substrate-free HfO₂ film with a thickness of 6 cation layers, cut parallel to the (100) plane of the polar Pca21 crystal, top and bottom surfaces each with 1 adsorbed HF per 25 Å² cell, polar direction c; PBEsol on r²SCAN+rVV10 geometries (remark: not checked against measurements); surface energy (mean of both faces, relative to the crystal and free HF at 0 K): 0.12 J/m²; energy relative to the bulk monoclinic (P21/c) phase and free HF at 0 K: 91.6 meV per cation; energy of the crystal that it was cut from relative to the bulk monoclinic (P21/c) phase: 60.0 meV per cation; energy change from the bare film (per HF taken up, negative if favorable): -2.386 eV
low-density non-crystalline InGaZnO₄ (mass density 4.75 g/cm³), O atom (neighbours Zn at 2.10 Å (which has 4 O), In at 2.15 Å (5 O), In at 2.16 Å (3 O), In at 2.36 Å (6 O); 2.87 Å from the defect) at an O vacancy (charge +1; the missing O was bonded to 2 In and 1 Zn; nearest metals In at 2.0 Å, In at 2.5 Å, Zn at 2.7 Å, Ga at 3.3 Å and In at 3.6 Å); HSE06 on r²SCAN geometries (remark: a learned potential made the glass; this form is never the stable one in HSE06); net s spin on the atom (in its PAW sphere): 0.007 electrons; net p spin on the atom (in its PAW sphere): 0.069 electrons
the gas-phase reaction SbH2(iBu) → SbH + isobutane; PBE0-D3(BJ) (remark: not checked against measurements; the products need a change of spin); activation enthalpy at 298 K (one step): 171.7 kJ/mol; activation entropy at 298 K and 1 bar (one step): 0 J/(mol K)
dehydrated a-SiO₂ (strained, exposed Si sites, 1.4 free OH nm⁻²), O atom (in CH3O; bonded to C, and to Si of the surface) of reacted SiPh(OMe)3 (split into C8H11O2Si (on O) and CH3O (on Si)), surface coverage 0.69 nm⁻²; PBEsol ΔSCF on r²SCAN+rVV10 geometries (remark: not checked against measurements; one small patch, and a learned potential made the glass; the surface is metastable, as it has a lower form; other products may be lower); core-level O 1s binding-energy shift (relative to O bonded to C and Si in gaseous SiPh(OMe)3): -0.32 eV
the first intermediate in the aqueous cleavage of the Si-N bond of Si(NHSiH3)2(NH2)-NH2 (a cluster model of silicon nitride) by water (helped by H2PO4⁻), 3 further explicit waters, etchant at 1 mol/L, associative path; at this point: adduct; B3LYP-D4/C-PCM; Si-N distance (bond to the leaving group): 2.060 Å; Si-O distance (new bond): 1.775 Å; angle between the new bond and the bond to the leaving group: 176 degrees
sapphire (alumina), calcium at the aluminum position, charge state -1, free-carrier scattering neglected, defect concentration 1 × 10²⁰ cm⁻³, directionally averaged; r²SCAN + T-matrix and Boltzmann transport (remark: this method missed its lab check on dopants that give free carriers); lattice thermal conductivity at 300 K (with only the defect's mass change): 38.6 W/(m K)
first transition state in the aqueous oxidation of the Ga-As bond of GaCl2(H2O)-AsH2 (a cluster model of GaAs) by H2O2, 3 further explicit waters, etchant at 1 mol/L, multistep oxidation; at this point: As-O forms, O-O breaks and 3 H transfers; B3LYP-D4/C-PCM; Ga-As distance (bond to the leaving group): 2.431 Å; magnitude of the imaginary frequency: 538 cm-1
AlN(0001), with NH2 on three in four of the top Al atoms and NH3 on the rest, carrying the product of N-H* + Mo(NtBu)2(NMe2)2 → N-Mo(NtBu)2(NMe2)* + HNMe2, H2 adsorbed, 1.00 nm² cell, gas at 10 Pa; transition-state theory on ωB97M-V//r²SCAN+rVV10 (remark: not checked against measurements; the polar slab has an unscreened field; the precursor's own reaction is doubtful); log10 of the equilibrium fractional coverage by the intact molecule, ignoring reactions (250 °C): -6.1
BHCl(ads) → BCl(ads) + H(ads) on the Ru(0001) surface; rev-vdW-DF2; B-H distance in the transition state (breaking bond): 1.81 Å; magnitude of the transition state's imaginary frequency (rigid slab): 309 cm-1; net Bader charge on the adsorbate in the transition state: -0.15 e
aqueous deprotonation reaction [BiCl₂(H₂O)₆]⁺ → [BiCl₂(OH)(H₂O)₂] + H⁺ + 3 H₂O; r²SCAN-D4/SMD//B3LYP-D4 with 12 explicit outer waters (remark: the same calculation in ωB97M-V/SMD missed its lab check; the method's mean absolute error on like measurements is 2.6 log units); pKa at 25 °C: -1.8
Al₇BN₈ [No. 8], titanium at the boron position, atomically ordered alloy; DD-RSH-CAM (remark: this method missed its lab check on levels); emission width at 300 K (hole capture at charge 0): 0.71 eV
gas-phase reaction GaH2I → GaH + HI; transition-state theory on r²SCAN-D4//PBE0-D3(BJ) (remark: not checked against measurements; the saddle lies below the separated products); log10 of the high-pressure rate constant in s⁻¹ (200 °C): -7.0; log10 of the high-pressure rate constant in s⁻¹ (300 °C): -3.0; log10 of the high-pressure rate constant in s⁻¹ (400 °C): -0.2
bare tungsten(110), reaction Mo(cht)(CO)3 → Mo(cht)(CO)2* + CO* (Mo(cht)(CO)3 = tricarbonyl(cycloheptatriene)molybdenum), surface cell area 1.13 nm², p = 10 Pa; transition-state theory on r²SCAN+rVV10 (remark: this method missed its lab check on sticking probabilities; the adsorbed molecule has a nearly broken bond; the product can fall back, so it assumes a further step that takes 1 s; with estimated vibrations); log10 of the net rate per site in s⁻¹, ignoring competing reactions (150 °C): 3.9; log10 of the net rate per site in s⁻¹, ignoring competing reactions (250 °C): 3.2; log10 of the net rate per site in s⁻¹, ignoring competing reactions (350 °C): 2.6; log10 of the net rate per site in s⁻¹, ignoring competing reactions (450 °C): 2.2
P segregated at the Σ9 (114)[1-10] symmetric tilt grain boundary in fcc Ir, one impurity atom per 1.25 nm²; r2SCAN (remark: only its sign was checked against measurements; the parted cell's thin grains changed as it relaxed); Rice-Wang change in the work of separation per solute atom (negative if embrittling) (solute at its most stable site on either fracture surface): -1.74 eV; change in the work of separation per area (solute at its most stable site on either fracture surface): -0.22 J/m²
the gas-phase oxidative addition Ru(C2H5)Cp(CO) + HCl → RuH(C2H5)CpCl(CO); ωB97X-D3(BJ) (remark: a species has a lower, rearranged form); Hirshfeld charge on the Ru in the product: 0.38 e
InAs [F-43m], (110) surface, 19.4 Å slab, relaxed in the 1×1 cell, cut between atomic planes 2.16 Å apart, with In and As outermost on both sides, for the In atom 0.73 Å below the outermost atom; r2SCAN; outward displacement from the bulk site: -0.48 Å; lateral displacement from the bulk site: 0.43 Å; Bader charge: 0.73 e; shortest In-As distance: 2.613 Å
amorphous In-Ga-Zn oxide (In:Ga:Zn = 1:1:2), O atom (neighbours Ga at 1.87 Å (which has 3 O), Zn at 1.90 Å (3 O), In at 2.11 Å (5 O); 2.89 Å from the defect) at an O vacancy (charge +1; the missing O was bonded to 2 In, 1 Ga and 1 Zn; nearest metals Ga at 1.9 Å, In at 2.1 Å, Zn at 2.5 Å, In at 2.7 Å and Ga at 3.0 Å); r2SCAN (remark: not checked against measurements; a learned potential made the glass; this form is never the stable one in HSE06); isotropic ¹⁷O hyperfine coupling: -51.4 MHz; principal ¹⁷O hyperfine value (smallest in size): -43.5 MHz; principal ¹⁷O hyperfine value (middle in size): -43.7 MHz; principal ¹⁷O hyperfine value (largest in size): -67.1 MHz
the reaction Al(CH3)F* → AlF* + CH3* on Al-terminated Al3Ta(110); r²SCAN+rVV10//rev-vdW-DF2 (remark: the same calculation in rev-vdW-DF2 missed its lab check; the saddle has no imaginary mode on a rigid slab; the top lies below the separated reactants or products); activation barrier from the adsorbed reactant: 1.01 eV
bare molybdenum(110), MoO2Cl2 adsorbed on a full inhibitor layer of N,N-dimethylaniline (bound by PhNMe2 → C8H10N* + ½ H2; 2.0 per nm²), less one molecule per cell,, surface cell area 1.54 nm², p = 10 Pa; transition-state theory on rev-vdW-DF2//r²SCAN+rVV10 (remark: not checked against measurements; with estimated vibrations); log10 of the equilibrium fractional coverage by the intact molecule, ignoring reactions (400 °C): 0.0
wurtzite AlN(0001) capacitor with shorted VN(001) electrodes, single-domain slab with 8 cation planes, VN in the NaCl structure strained to fit it, atomically abrupt interfaces; PBEsol with a finer k-mesh on r²SCAN+rVV10 geometries (remark: the same calculation in HSE06 missed its lab check; the electrode is strained by up to 7.3%; an electrode reconstructed; sensitive to spin); electron barrier (interface that the polarization points away from): 1.66 eV; electron barrier (interface that the polarization points toward): 1.78 eV; hole barrier (interface that the polarization points away from): 2.57 eV; hole barrier (interface that the polarization points toward): 2.45 eV
gas-phase reaction Cu(iPr-amd) + H2O → Cu(OH) + HiPr-amd, iPr-amd: N,N'-diisopropylacetamidinato; PBE0-D3(BJ) (remark: not checked against measurements); reaction enthalpy at 298 K: 47.6 kJ/mol; reaction entropy at 298 K and 1 bar: 22 J/(mol K)
HBr/Pt(111), clean surface, coverage 0.94 per nm², reacted: split into Br (on Pt) and H (on Pt), 1 Br-H bond opened; RPBE; shortest bond from adsorbate H to surface Pt: 1.55 Å
P segregant at the Ti-terminated Rh(111)/TiN(111) coincidence interface, 1 solute per 1.00 nm², 16:13 surface unit cell match, twist angle 13.9°, TiN strain -0.4% and -0.4%; RPBE (remark: the same calculation in r2SCAN missed its lab check; an idealized interface, with no sites tried inside the TiN; the conductor would break within itself first); Rice-Wang change in the work of separation per solute atom (negative if embrittling) (solute on the TiN fracture surface): -1.26 eV
the gas-phase dissociative ionization e⁻ + GeCl(NMe2) → Ge(NMe2) + Cl⁺ + 2 e⁻; r²SCAN-D4//ωB97X-D3(BJ) (remark: not checked against measurements); thermochemical threshold energy at 0 K: 17.24 eV